| Formula | Symmetry | Case | Functional | Result |
|---|---|---|---|---|
| Hf₂TiO₆ | P2₁/c | - | r²SCAN0 | heat of formation -3.7 eV/atom |
| UPu₆O₁₂ | R-3 | - | r2SCAN meta-GGA | heat of formation -3.6 eV/atom |
| BaCaSn | Pnma | - | Meep, on r²SCAN with the gap of HSE06 | flat-lens zone efficiency η under 633 nm illumination 11 % |
| HgSnAs₂ | I-42d | - | Boltzmann equation in r²SCAN+rVV10 | coherence fraction κC/(κP + κC) at 300 K from r2SCAN BTE calculations 8.45 %; mean phonon Γ/ω (r2SCAN+vdW, 300 K) 2.6 % |
| Hf6CN2 | P-31m | (2-1-11) surface | r2SCAN meta-GGA | surface energy 1.8 J m⁻² |
| YSb₃Se₆ | P2₁/m | - | r²SCAN+rVV10 | V/N 27 Å³ per atom |
| corundum-type Mg₄Nb₂O₉ | - | - | a learned potential, harmonic, on a structure that the potential relaxed and DFT didn't | lowest Γ-point optical phonon frequency from a machine-learned potential (negative if imaginary) 92 cm-1; highest zone-centre mode wavenumber from an ML force field neglecting LO/TO splitting 823 cm-1; lowest phonon frequency at cell-doubling wavevectors from a machine-learning potential (negative if imaginary) 49 cm-1; wavenumber of the largest imaginary mode from a machine-learned force field (written as negative, 0 if absent) 0 cm-1; upper limit of the phonon spectrum predicted by an ML potential 882 cm-1; mean phonon frequency ⟨ω⟩ (MLIP) 398.6 cm-1 |
| Ca₂CuBe₂P₃ | P6₃/mmc | - | r²SCAN+rVV10 | rigidity modulus 59 GPa; elastic modulus (E) 144 GPa |
| Hg(OH)F | P2₁2₁2₁ | - | r²SCAN+rVV10 | heat of formation -1.2 eV/atom |
| Mg₆TiO₈ | Fm-3m | - | Boltzmann equation in r²SCAN | relative coherence contribution to the lattice thermal conductivity at 300 K (r2SCAN) 5.79 %; ratio of maximum to minimum directional lattice thermal conductivity at 300 K from the Boltzmann transport equation with the r2SCAN functional 1.00; smallest eigenvalue of the κL tensor at 300 K (r2SCAN-BTE) 12.59 W/(m·K); mode-averaged phonon linewidth normalized by frequency at 300 K with the r2SCAN meta-GGA 1.4 %; direction-averaged lattice contribution to the thermal conductivity at 300 K from Boltzmann transport theory at the r2SCAN level 12.59 W/(m·K) |
| Y₂Ru₂O₇ pyrochlore | - | double counting: following, bands: r2scan, kelvin: 600 | r²SCAN+DMFT at 600 K | change in resistivity ρ on lowering the assumed scattering rate from Γ to Γ/10 7 %; DMFT power factor in the paramagnetic state at 600 K 0.1 μW/(cm K²); electronic thermal conductivity κe in the paramagnetic state at 600 K from DMFT 0.9 W/(m·K) |
| TiV4W | F-43m | - | r2SCAN meta-GGA | rigidity modulus 34 GPa; elastic modulus (E) 98 GPa |
| TiNb₂C₂ | R-3m | - | r2SCAN meta-GGA | orientationally averaged coefficient of linear thermal expansion αL at 300 K from fully quasiharmonic r²SCAN calculations 5.2 ppm/K; r²SCAN fraction of the positive part of CTE(300 K) compensated by modes with γi < 0 0.00 % |
| Mn₃PdN antiperovskite | - | - | r2SCAN meta-GGA | K0 135 GPa |
| calcite-type FeBO3 | R-3c | - | r²SCAN+U | heat of formation -2.2 eV/atom |
| Sr₂MgGe₂N₂ | P2₁/m | - | r2SCAN meta-GGA | net magnetic moment μ 0.0 μ_B/atom |